{"compound": "OTi6", "space_group": "No. 162", "method": "GFN1-xTB (tight binding)", "remark": "without LO-TO splitting", "highest-frequency Γ mode without LO–TO splitting [cm⁻¹]": 315}
{"compound": "Ag2PbSeTe2", "space_group": "No. 36", "method": "DFT (PBEsol)", "formation energy from the elements [eV/atom]": -0.02}
{"compound": "AgAu2Y", "space_group": "No. 123", "system": "same cell size and shape as YRhAu2", "method": "HSE06 hybrid DFT", "electronic density of states near the Fermi level (within about 0.2 eV) [states/eV per atom]": 0.489, "avg. Fermi velocity vF [10⁵ m/s]": 6.694}
{"compound": "NaAlGeO4", "space_group": "I-4", "method": "SevenNet-l3i5 (machine-learned potential)", "softest optical mode frequency at q = 0 (negative if unstable) [cm⁻¹]": 118.4}
{"compound": "BiGeTb", "space_group": "No. 63", "method": "SevenNet-l3i5 (machine-learned potential)", "softest optical mode frequency at q = 0 (negative if unstable) [cm⁻¹]": 33.70}
{"compound": "PdRh2Zn3", "space_group": "No. 123", "method": "HSE12s", "electronic density of states near the Fermi level (within about 0.2 eV) [states/eV per atom]": 0.291}
{"compound": "Br6CdRhTl", "space_group": "No. 149", "system": "same cell size and shape as TlCdRhCl6", "method": "HSE06 hybrid DFT", "remark": "without LO-TO splitting", "highest-frequency Γ mode without LO–TO splitting [cm⁻¹]": 263}
{"compound": "ClF2Li", "space_group": "No. 194", "method": "r2SCAN meta-GGA", "cell volume per atom [Å3/atom]": 13.2}
{"compound": "Al4As3Ga2N3", "space_group": "No. 8", "method": "HISS", "remark": "doubtful", "computed Eg (direct) [eV]": 0.755}
{"compound": "N2SeS2O2", "space_group": "C2/c", "system": "at 0.5 GPa", "method": "r2SCAN+D3(BJ)", "softest optical mode frequency at q = 0 (negative if unstable) [cm⁻¹]": 29.99}
{"compound": "Hf2S3SnTe3", "space_group": "No. 156", "method": "rVV10", "softest optical mode frequency at q = 0 (negative if unstable) [cm⁻¹]": 15.22}
{"compound": "HgSe3Zn2", "space_group": "No. 24", "method": "OFR2", "computed band gap [eV]": 0.00}
{"compound": "cubic boron phosphide", "system": "-2.4% uniaxial deformation along [001], cell otherwise fixed", "method": "r2SCAN meta-GGA", "softest optical mode frequency at q = 0 (negative if unstable) [cm⁻¹]": 837.2}
{"compound": "ordered CsNa0.5Li0.5ZnSe2", "space_group": "No. 21", "method": "PET-OMat-S (machine-learned potential)", "cell volume per atom [Å3/atom]": 28.3}
{"compound": "Na2O6SiTe", "space_group": "No. 146", "method": "r2SCAN meta-GGA", "formation energy from the elements [eV/atom]": -1.97}
{"compound": "PbSe2", "space_group": "I4/mcm", "method": "optB88-vdW", "cell volume per atom [Å3/atom]": 27.5}